Within r²SCAN shifted to the HSE06 gap, CsCu2F5 in P2_1/c, #14 is found to have a 589 nm refractive index for polarization 4° off the c-axis of 1.51, a real part of the refractive index for E ∥ b at 589 nm of 1.60 and a refractive index at 589 nm for light polarized almost perpendicular to the bc plane of 1.62.
Within r²SCAN+rVV10, Ag2ZnAlSe4 in I-4 is found to have a worst-axis resistivity scaling figure of merit ρ_0 × λ of 36.6 ×10⁻¹⁶ Ω m².
Within r²SCAN+rVV10, In2SiF8 in C2/m is found to have a shortest Si–F bond length of 1.68 Å and a shortest In–F bond length of 2.03 Å.
La4Ga3 in R-3 was studied in DFT-r2SCAN, where its real part of the dielectric constant at a wavelength of 633 nm equals -4.6 and its optical dielectric constant (imaginary part, 633 nm) equals 24.